Simulation summary

luzonite-type Ga3AlAs4, interstitial silicon atom (Si_i), an ordered alloy / DD-RSH-CAM (remark: the guest may have taken a host atom's site) / distance from the Si atom to its nearest neighbour, As (charge +4) 2.36 Å